DFT results

With PBEsol on rescaled r2SCAN geometries, we obtain for cleavage through a sheet of interstitial H in the (0001) plane of Ru [P63/mmc] (3.95 H per nm² or 1 per 4 primitive cells of the plane, neutral cell, cut between atomic planes 2.13 Å apart) a change in relaxed work of separation per H atom (bulk-to-surface segregation energy, negative if embrittling) of -0.95 eV and a relative change in relaxed W_sep vs. the pure crystal of -9.9 %. Calculations on gaseous TeH(SiH3) (name: hydrido(silyl)tellurium) with ωB97M-V//ωB97X-D3(BJ) yield a Si(3p) character of the attached electron's orbital at the anion's equilibrium geometry of 38 %, a Te(5p) character of the attached electron's orbital at the anion's equilibrium geometry of 37 %, a Si(3s) character of the attached electron's orbital at the anion's equilibrium geometry of 14 %, a H(1s) character of the attached electron's orbital at the anion's equilibrium geometry of 8 % and an excess-electron orbital RMS radius (optimised anion) of 2.5 Å. With LDA on PBEsol geometries, we obtain for randomly placed Si atoms on Co sites in CoSi2 [Fm-3m] (2.9 per 100 lattice sites, or 9% of the Co sites) a N(EF) of 0.27 states/(eV atom). Calculations on the gas-phase reaction Si(OCH3)3(CH2CH2CH3) + Si(OH)2(OSiH3)2 → Si(OCH3)2(CH2CH2CH3)(OSi(OH)(OSiH3)2) + CH3OH (second reactant: a molecular model of a geminal silanol; surface modeled: silica) with ωB97M-V//ωB97X-D3(BJ) (remark: not checked against measurements) yield an enthalpy barrier at 298 K with respect to the free reactants on the singlet potential energy surface of 52.1 kJ mol⁻¹. With HSE06 ΔSCF on r2SCAN geometries, we obtain for an O atom (neighbours Ga at 1.90 Å (which has 5 O), In at 2.09 Å (6 O), In at 2.10 Å (5 O); 2.55 Å from the defect) at an O vacancy (charge +2; the missing O was bonded to 2 In and 1 Zn; nearest metals Zn at 2.1 Å, In at 2.2 Å, In at 2.4 Å, Ga at 3.1 Å and Ga at 3.4 Å) in amorphous InGaZnO4 (remark: not checked against measurements; a learned potential made the glass; without the cell's charged background, about 0.2 eV higher per unit of positive charge) an O 1s chemical shift in binding energy, referenced to the average of all O sites in the defect-free film of -0.10 eV. With LC-ωPBE, we obtain for a Si dangling bond (backed by three O) near the interface of SiO2 on Si0.75Ge0.25(110) strained to Si (4.3 Å into the amorphous SiO2 from interface 2, total charge 0, reaction: Si• + H2O → Si-OH + H) (remark: one path at one site in one model; an end point may not be fully relaxed; not checked against measurements) a barrier for the forward reaction of 0.42 eV, an Ea,rev of 1.11 eV and a ΔE_rxn of -0.69 eV. With r2SCAN+rVV10//rev-vdW-DF2, we obtain for hydrogen transfer from adsorbed SiH2Cl2 to the Si-terminated HfSi(210) surface (b < c < a setting) to form adsorbed SiHCl2 (remark: the same calculation in rev-vdW-DF2 missed its lab check; it probably has a faster way to split) an activation energy from the adsorbed reactant of 0.21 eV and a saddle-point energy with respect to the gaseous reactant of -1.55 eV. With transition-state theory on optB88-vdW//r2SCAN+rVV10, we obtain for Mo(C6H6)2 adsorbed on a full inhibitor layer of aniline (bound by aniline + OH* → C6H6N* + H2O; 4.5 per nm²), less one molecule per cell, on a-Al2O3 with a surface OH coverage of 7.2 per nm² (lateral cell area 1.11 nm², under 10 Pa of gas) (remark: not checked against measurements; a structure isn't fully relaxed; one patch of a glass that a learned potential made; the slab has a lower form; with estimated vibrations) a common logarithm of the fraction of sites occupied by the intact molecule at equilibrium at 250 °C, disregarding reactions of -5.4. Calculations on (cyclopentadienyl)tris(dimethylamido)hafnium adsorbed on a full inhibitor layer of isopropanol (bound by iPrOH + OH* → C3H7O* + H2O; 5.0 per nm²) on a-HfO2 with a surface OH coverage of 6.7 per nm² (lateral cell area 1.19 nm², under 10 Pa of gas) with transition-state theory on ωB97M-V//r2SCAN+rVV10 (remark: not checked against measurements; one patch of a glass that a learned potential made; with estimated vibrations) yield a common logarithm of the fraction of sites occupied by the intact molecule at equilibrium at 250 °C, disregarding reactions of -7.5. With transition-state theory on ωB97M-V//r2SCAN+rVV10, we obtain for the ligand transfer O* + SF4 → O-SF3* + F*, which hands F to a top W atom (originally bonded to 5 O) on clean monoclinic WO3(001) surface (1.08 nm^2 surface supercell) (remark: not checked against measurements; a higher saddle may lie on the way; a lower path may exist) a log10 of the rate per empty site in s⁻¹ for gas-phase reactant at 1 Torr crossing the barrier at 150 °C of -7.8, a log10 of the rate per empty site in s⁻¹ for gas-phase reactant at 1 Torr crossing the barrier at 250 °C of -6.3, a log10 of the rate per empty site in s⁻¹ for gas-phase reactant at 1 Torr crossing the barrier at 350 °C of -5.2, a log10 k (k in s⁻¹) at 150 °C, starting from the adsorbed state of -6.2, a log10 k (k in s⁻¹) at 250 °C, starting from the adsorbed state of -2.7 and a log10 k (k in s⁻¹) at 350 °C, starting from the adsorbed state of -0.3. Calculations on dissociation of adsorbed Si2Cl6 into 2 adsorbed SiCl3 on the Si-terminated TaSi2(10-12) surface with RPBE//rev-vdW-DF2 (remark: a lower path, on which other bonds change too, may exist; DFT didn't follow the whole path; the reactant is unbound in this method, so this means little) yield an activation energy from the adsorbed reactant of 1.25 eV. With HSE06 on r2SCAN geometries, we obtain for a Ga atom (bonded to 4 O; 3.76 Å from the defect) at interstitial H (charge +1; as a hydroxyl; nearest metals Ga at 2.5 Å, Ga at 2.6 Å, Ga at 2.6 Å, Ga at 3.2 Å and Ga at 3.3 Å) in Ga2O3 (amorphous) (remark: such values missed their lab check; a learned potential made the glass) a ⁷¹Ga NMR quadrupolar coupling parameter C_Q of -8.0 MHz. With r2SCAN+rVV10, we obtain for the reaction H* + H* → H2(g) (recombinative desorption) at neighbouring atoms of two dimers in one row (Ge-H and Ge-H) on H-covered Ge(001)-2×1, with one P atom as the first atom's partner in its dimer (no H bonded to P, surface unit cell of 2.56 nm²) (remark: this method missed its lab check on barriers) an E_act of 1.64 eV and a backward barrier from the adsorbed products of 0.20 eV. Calculations on a two-atom system of uncharged Si and Ir in free space (lowest state found, referenced to the free atoms) with scalar-relativistic LDA (remark: not checked against measurements) yield an interatomic potential energy U(r) at r = 0.6 Å of 839.5 eV, an interatomic potential energy U(r) at r = 0.7 Å of 493.6 eV and an interatomic potential energy U(r) at r = 0.8 Å of 300.8 eV. Calculations on H2 on the bare InP(110) surface (undissociated, 0.68 molecules/nm²) with r2SCAN+rVV10 yield a Bader net charge on the adsorbed molecule or its fragments of 0.00 e and a vacuum-level change caused by the adsorbate of -0.06 eV. Calculations on the gas-phase reaction Zr(CH3O)(MeCp)2(CH3) → Zr(MeCp)2(CH3) + CH3O with a collision-limit estimate on ωB97M-V//PBE0-D3(BJ) with Lindemann falloff (remark: not checked against measurements) yield an upper-limit log10 k (k in s⁻¹) at 300 °C with 100 Pa of N2 as bath gas of -18.8. Calculations on the etch step (*Si)2(*SiCl)Si• + C2F6(g) → (*Si)2(*SiCl)SiF + CF3(CF2)(g) (the dangling bond taking F from C2F6) on Si(100)-(2×1), with one Cl on each dimer atom (1.18 nm² cell) with r2SCAN+rVV10 (remark: this method missed its lab check on barriers; semilocal DFT tends to lower or remove radicals' barriers) yield a barrier height measured from the adsorbed state of 0.99 eV, a transition-state energy relative to the separated reactants of 0.75 eV, a backward barrier from the adsorbed product state of 1.43 eV and an overall energy barrier, desorption included (largest energy rise from any state to any later state) of 0.99 eV. Calculations on the reaction Hf(NEtMe)4 → Hf(NEtMe)3* + NEtMe* (Hf(NEtMe)4 = tetrakis(ethylmethylamido)hafnium) at a full inhibitor layer of acetylacetone (enol) (bound by Hacac → C5H7O2* + ½ H2; 2.7 per nm²) on bare Cu(111) (1.48 nm² cell, gas at 10 Pa) with transition-state theory on optB88-vdW//r2SCAN+rVV10 (remark: not checked against measurements; a product has no bond to the surface, and might desorb; from a constrained structure, not a true saddle; includes a rearrangement of the surface; the inhibitors move aside, over an unknown barrier; the top may be a constrained point on the way into the layer; with estimated vibrations) yield a base-10 logarithm of the reverse rate coefficient in s⁻¹ at 250 °C of -2.0. Calculations on the reaction 2 P (top layer) → P2(g) + a dimer vacancy (desorption of a group V dimer) at the two atoms of one dimer (bare P and bare P) on clean strained-Si (001) surface (2×1, +3.0% in-plane strain) (periodic surface cell, 2.51 nm²) with RPBE//r2SCAN+rVV10 (remark: not checked against measurements; no saddle was found) yield an activation barrier from the start of the path of 3.84 eV and an overall activation energy, largest rise from any state to a later one, with desorption included of 4.01 eV. With r2SCAN+rVV10, we obtain for an N atom (in C9H24HfN3; bonded to 2 C and Hf; accepting an H bond from O) of the adsorbed product of the step O-H* + Hf(NEtMe)4 → O-Hf(NEtMe)3* + HNEtMe on amorphous SiO2 surface at a coverage of 4.1 OH per nm² (adsorption density 0.69 nm⁻²) (remark: one small patch, and a learned potential made the glass; the surface is metastable, as it has a lower form; the product may have lower forms) a N–C bond length of 1.47 Å, a N–Hf bond length of 2.10 Å, an acceptor···H separation in the H bond accepted from O–H of 1.63 Å and a vertical position with respect to the top non-H surface atom prior to adsorption of 0.7 Å. With transition-state theory on optB88-vdW//r2SCAN+rVV10, we obtain for the reaction Mo(MeCp)(CO)2(NO) → O* + C8H7MoNO2* (Mo(MeCp)(CO)2(NO) = dicarbonyl(methylcyclopentadienyl)(nitrosyl)molybdenum) at a full inhibitor layer of bis(dimethylamino)dimethylsilane (bound by SiMe2(NMe2)2 → SiC6H17N2* + ½ H2; 2.0 per nm²) on bare Mo(110) surface (lateral cell area 1.54 nm², under 10 Pa of gas) (remark: not checked against measurements; a spectator ligand has slipped on or left its metal; from a constrained structure, not a true saddle; the inhibitors move aside, over an unknown barrier; the top may be a constrained point on the way into the layer; with estimated vibrations) a base-10 logarithm of the reverse rate coefficient in s⁻¹ at 250 °C of -10.4. Calculations on interstitial Mg in BN [F-43m] (charge +2, no free-carrier scattering, 1e20 defects/cm³) with HSE06 (partly with r2SCAN force constants) + T-matrix and Boltzmann transport (remark: the same calculation in r2SCAN missed its lab check on dopants that give free carriers; the defect's scattering is probably a little low; from a small supercell, whose images affect the defect strongly) yield a κ_lat at 300 K with boundary scattering (L = 20 nm) of 49.8 W/m-K, a κ_lat at 300 K with boundary scattering (L = 100 nm) of 104 W/m-K and a κ_lat at 300 K with boundary scattering (L = 1000 nm) of 177 W/m-K. Calculations on tungsten on the titanium site (WTi) in intermetallic RuTi [Pm-3m, #221] with r²SCAN yield a net Bader charge of tungsten of 0.58 e, a magnetic moment on the W atom of 0.0 μB, a relaxation volume ΔV_rel of 0.6 Å3, a d_min(W-Ru) of 2.65 Å and a d_min(W-Ti) of 3.08 Å. Calculations on the reaction Co(iPr-dad)2(g) + 37/2 AlH(CH3)2(g) → CoAl(s) + 35/2 AlH2(CH3)(g) + 21/2 CH3CCH(g) + 4 HCN(g) + 14 H2(g) (iPr-dad: 1,4-diisopropyl-1,4-diazabutadiene) with RPBE//rev-vdW-DF2 (remark: this method missed its lab check, putting depositions too far uphill) yield a ZPE-uncorrected reaction energy (electronic energies only) of 37.74 eV, a ΔrG at 200 °C, pi = 1 bar for every gas of 15.79 eV, a ΔrG at 300 °C, pi = 1 bar for every gas of 12.23 eV and a ΔrG at 400 °C, pi = 1 bar for every gas of 8.71 eV. Calculations on the gas-phase dissociative electron attachment e⁻ + GeH2Ph → GeHPh + H⁻ with B2GP-PLYP-D3(BJ)//ωB97X-D3(BJ) (remark: not checked against measurements) yield a thermochemical reaction threshold ΔE(0 K) of 1.70 eV. With r²SCAN, we obtain for polar orthorhombic (Pca21) Hf0.5Zr0.5O2 with Er on 6.25% of the cation sites and compensating vacancies on 1.56% of the O sites ((111) film at 0% biaxial strain, one quasi-random Hf15Zr15Er2O63 cell, single domain, axis 1 the long one and 3 along the polarization as counted from fluorite) (remark: not checked against measurements) a piezoelectric stress constant e33 of -1.16 C/m2, a piezoelectric stress constant e31 of -1.49 C/m2, a piezoelectric stress constant e32 of -1.50 C/m2, a piezoelectric stress constant e15 of -0.22 C/m2 and a piezoelectric stress constant e24 of 0.66 C/m2. With harmonic transition-state theory on rev-vdW-DF2, we obtain for WHCl5(ads) → WCl5(ads) + H(ads) on the W(110) surface (remark: this method missed its lab check on barriers; a pose with a barely broken bond is lower; the saddle is mainly another motion than the bond's breaking) a log10(kf/s⁻¹) at 200 °C of 13.0, a log10(kf/s⁻¹) at 300 °C of 13.0 and a log10(kf/s⁻¹) at 400 °C of 13.0. With RPBE on r2SCAN+rVV10 geometries, we obtain for one Al atom on free-standing monolayer 1H-MoS2 with a 21.8° tilt boundary of pentagons and heptagons, with Mo-Mo bonds (remark: the same calculation in r2SCAN+rVV10 missed its lab check; the top is a crossing of two electronic states) an energy at the top of the pass-through barrier, relative to the atom far from the sheet of -2.69 eV and an energy difference between the penetration transition state and an adatom on the pristine sheet, positive if the transition state is higher of -1.70 eV. With LC-ωPBE-D3(BJ)/SMD//B3LYP-D4 with no outer waters, we obtain for the aqueous conversion of [Hf(C4H4O6)(H2O)6]²⁺ (square antiprismatic, singlet, ligand bound by 1 alcohol O and 1 carboxyl O, protonated at alcohol O and carboxyl O) to [Hf(C4H4O6)(H2O)5]²⁺ (dodecahedral, singlet, ligand bound by 1 alcohol OH and 2 carboxyl O, protonated at alcohol O and coordinated alcohol O) (balanced by liquid water; ligand, in any protonation state: L-tartrate) (remark: not checked against measurements) a standard-state Gibbs free energy change (25 °C) of -4.2 kJ mol⁻¹. With r2SCAN+rVV10 with HSE06 band edges + a hydrogenic model with r2SCAN's band mass, we obtain for I on As's site in zinc-blende InAs [F-43m] (remark: spin-orbit coupling matters here, and is left out; this method missed its lab check) a (+1/+2) charge transition level above the VBM of 0.41 eV, a (+1/+2) charge transition level below the CBM of 0.01 eV, a (0/+1) charge transition level above the VBM of 0.42 eV and a (0/+1) charge transition level below the CBM of 0.00 eV. Calculations on an adatom of Ti on the Se face on free-standing monolayer WSSe (Janus 2H) with rev-vdW-DF2 (remark: the same atoms are lower as another defect; not checked against measurements) yield a binding energy of the free neutral atom to the sheet (positive if bound) of 1.70 eV. With PBE0-D3(BJ), we obtain for gaseous [Li(NH2)]2 a Li-N bond length (central atom to ligand) of 1.912 Å, an intrinsic atomic orbital charge on the central Li of 0.82 e, a QTAIM charge on the central Li of 0.89 e and a central atom–central atom distance of 2.278 Å.